compound; space group; theory; result
AlFeMg2KSi3O12; #1; HSE06 hybrid DFT; theoretical direct gap E_g^dir 3.21 eV
SnCa3Te4; #166; r2SCAN meta-GGA; "shear modulus G 26 GPa; elastic modulus 64 GPa"